r2SCAN+rVV10 gives the etch step (*Ge)2(*GeH)GeH + HCl(g) → (*Ge)2(*GeH)GeCl + H2(g) (HCl replacing H) on (100) germanium with a 2×1 dimer reconstruction and every dimer atom singly H-terminated (1.28 nm² surface cell) (remark: its k-points omit Γ, so the gap may be too wide) a highest occupied level of the slab relative to the vacuum level before reaction of -4.92 eV, a pre-reaction lowest unoccupied energy level of the slab with respect to vacuum of -3.54 eV and a position of the slab's highest occupied electronic level after the step and loss of any gaseous product (vacuum level set to zero) of -5.22 eV.

r2SCAN+rVV10 predicts that the etch step (*Si)(*SiH)2SiF + HCl(g) → (*SiH)2SiClF + *SiH (HCl breaking the Si-Si back bond) on Si(110), with one H on each top Si atom (1.25 nm² cell) (remark: its k-points omit Γ, so the gap may be too wide) has a highest occupied level of the slab relative to the vacuum level before reaction of -5.45 eV and a pre-reaction lowest unoccupied energy level of the slab with respect to vacuum of -3.37 eV.

r2SCAN+rVV10 predicts that a neutral P atom on N's site in H-covered AlN(0001)-2×2 with N adatoms (1.00 nm² supercell) (remark: its k-points omit Γ, so the gap may be too wide) has a highest occupied level of the slab (with P in an adatom's place, relative to vacuum) of -5.93 eV, a lowest unoccupied level of the slab (with P in an adatom's place, relative to vacuum) of -2.22 eV, a highest occupied level of the slab (with P in the second atomic layer, relative to vacuum) of -6.05 eV and a lowest unoccupied level of the slab (with P in the second atomic layer, relative to vacuum) of -1.82 eV.

r2SCAN+rVV10 predicts that an inhibitor layer of HCOOH (bound by HCOOH + OH* → CHO2* + H2O) on amorphous Al2O3 with 7.2 OH per nm² (1.11 nm² cell, 0.9 molecules per nm²) (remark: one patch of a glass that a learned potential made; sensitive to the site; the slab has a lower form) has a slab HOMO energy vs. vacuum of -6.56 eV and an E_LUMO of the slab relative to E_vac of -1.91 eV.

r2SCAN+rVV10 gives a full inhibitor layer of pyridine (bound by pyridine → pyridine*) on amorphous Ta2O5 with 4.7 OH per nm² (1.27 nm² cell, 1.6 molecules per nm²) (remark: one more molecule would fit; one patch of a glass that a learned potential made; the slab has a lower form) a slab HOMO energy vs. vacuum of -5.84 eV and an E_LUMO of the slab relative to E_vac of -2.39 eV.

r2SCAN+rVV10 gives the etch step (*O)Si(CH3)3 + HCl(g) → *OH + SiCl(CH3)3(g) (HCl breaking the last Si-O back bond) on (101)-oriented α-cristobalite SiO2 with 4.9 single surface silanol groups per square nanometer (1.63 nm² surface cell) a highest occupied level of the slab relative to the vacuum level before reaction of -7.30 eV, a pre-reaction lowest unoccupied energy level of the slab with respect to vacuum of -1.37 eV and a Δμ⊥ per cell (initial surface → TS, outward positive) of -0.05 e Å.

HSE06//r2SCAN+rVV10 gives initially bare m-ZrO2(-111) after substitution of 10.5 O/nm² by 2 F per O removed (1.33 nm² surface cell) (remark: a rebuilt layer, which a real surface needn't reach) a highest occupied state of the slab relative to the vacuum level of -9.71 eV and a conduction band edge position of the slab vs. vacuum of -4.50 eV.

r2SCAN+rVV10 gives an inhibitor layer of acetylacetone (enol) (bound by Hacac + OH* → C5H7O2* + H2O) on amorphous HfO2 film surface with an areal OH density of 6.7/nm² (0.8 molecules per nm² in a 1.19 nm² surface cell) (remark: one patch of a glass that a learned potential made) a slab HOMO energy vs. vacuum of -4.82 eV and an E_LUMO of the slab relative to E_vac of -2.14 eV.

r2SCAN+rVV10 predicts that the etch step (*N)3SiF + H2O(g) → (*N)2SiF(OH) + *NH (H2O breaking the Si-N back bond) on a-Si3N4 with 4.3 NH2/nm² and 4.3 NH/nm² (site: Si, initial bonds: F 1.61 Å, N 1.74 Å, N 1.74 Å, N 1.75 Å, bond broken: 1.74 Å, cell area: 1.16 nm²) (remark: one patch of a glass that a learned potential made; one site of one small amorphous model; the surface is metastable, as it has a lower form) has a highest occupied level of the slab relative to the vacuum level before reaction of -4.72 eV, a pre-reaction lowest unoccupied energy level of the slab with respect to vacuum of -0.86 eV, a Δμ⊥ per cell (initial surface → TS, outward positive) of 0.06 e Å and a TS Hirshfeld charge (reacting N atom) of -0.34 e.

r2SCAN+rVV10 gives monolayer MoS2, after adsorbing 2.9 O per nm² (1.40 nm² cell) (remark: this coverage is unstable against its neighbours, or a lower structure was missed) a highest occupied state of the slab relative to the vacuum level of -7.12 eV and a conduction band edge position of the slab vs. vacuum of -5.45 eV.

r2SCAN+rVV10 predicts that the reaction Al (adatom) + Sb (top layer) → Al (top layer) + Sb (adatom) (incorporation of an adatom) on clean Si(001)-2×1, with its top layer of Sb (2.36 nm² supercell) (remark: its k-points omit Γ, so the gap may be too wide) has a highest occupied level of the slab (with Al as an adatom, relative to vacuum) of -4.75 eV, a lowest unoccupied level of the slab (with Al as an adatom, relative to vacuum) of -3.97 eV, a highest occupied level of the slab (with Al in the top layer, and the Sb atom that it displaced as an adatom nearby, relative to vacuum) of -5.35 eV and a lowest unoccupied level of the slab (with Al in the top layer, and the Sb atom that it displaced as an adatom nearby, relative to vacuum) of -4.50 eV.

r2SCAN+rVV10 predicts that α-AlF3(01-12) at the hexacoordinated surface site (1.92 nm² surface cell) has a highest occupied state of the slab relative to the vacuum level of -10.18 eV and a conduction band edge position of the slab vs. vacuum of -3.42 eV.

r2SCAN+rVV10 gives the etch step (*NH)2(*O)SiF + HF(g) + NH3(g) → (*NH)(*O)SiF2 + *NH2 + NH3(g) (HF breaking the Si-N back bond, with NH3 as the proton's relay) on amorphous Si2N2O with surface concentrations [NH2] = 1.7 nm⁻², [OH] = 3.4 nm⁻² and [NH] = 3.4 nm⁻² (Si–F = 1.59 Å, Si–O = 1.64 Å and Si–N = 1.69/1.71 Å at the reacting Si before scission of its 1.71 Å bond, 1.18 nm² supercell) (remark: its edge-sharing tetrahedra may be unusually reactive; one patch of a glass that a learned potential made; one site of one small amorphous model; the surface is metastable, as it has a lower form) a position of the slab's highest occupied electronic level after the step and loss of any gaseous product (vacuum level set to zero) of -5.51 eV, a lowest unoccupied eigenvalue of the reacted slab, referenced to the vacuum level, with no gas-phase products present of -1.11 eV and a post-reaction outward dipole of the simulation cell minus that of the pre-reaction surface (any gas-phase product excluded) of 0.01 e Å.

r2SCAN+rVV10 gives the etch step *Ga + *NH2 + HF(g) → *Ga-F + NH3(g) (HF turning NH2 into NH3; once the site has reacted with 2 HF) on adsorbate-free GaN(10-10) (0.99 nm² surface cell) a position of the slab's highest occupied electronic level after the step and loss of any gaseous product (vacuum level set to zero) of -7.65 eV, a lowest unoccupied eigenvalue of the reacted slab, referenced to the vacuum level, with no gas-phase products present of -5.90 eV and a post-reaction outward dipole of the simulation cell minus that of the pre-reaction surface (any gas-phase product excluded) of -0.60 e Å.

r2SCAN+rVV10 predicts that the etch step *OH + *OH → *O + H2O(g) (H2O forming from OH and a neighbouring OH; once the site has reacted with 2 HBr) on adsorbate-free MgO(100) (1.41 nm² surface cell) (remark: the initial surface may have a lower form) has a highest occupied level of the slab relative to the vacuum level before reaction of -6.78 eV and a pre-reaction lowest unoccupied energy level of the slab with respect to vacuum of -3.00 eV.

r2SCAN+rVV10 gives the etch step (*Ge)2Si(OH)2 + H2O(g) + H2O(g) → (*Ge)Si(OH)3 + *GeH + H2O(g) (H2O breaking the Si-Ge back bond, with a second H2O as the proton's relay; once the site has reacted with 1 H2O) on H-terminated Si0.5Ge0.5(100)-(2×1) with one H per dimer atom (cleavage of the 2.38 Å bond of the Si initially coordinated by O at 1.64 and 1.65 Å and Ge at 2.38 and 2.39 Å, cell area 1.22 nm²) (remark: its k-points omit Γ, so the gap may be too wide; one random arrangement of the alloy) a highest occupied level of the slab relative to the vacuum level before reaction of -4.93 eV, a pre-reaction lowest unoccupied energy level of the slab with respect to vacuum of -3.27 eV, a position of the slab's highest occupied electronic level after the step and loss of any gaseous product (vacuum level set to zero) of -5.16 eV and a lowest unoccupied eigenvalue of the reacted slab, referenced to the vacuum level, with no gas-phase products present of -3.41 eV.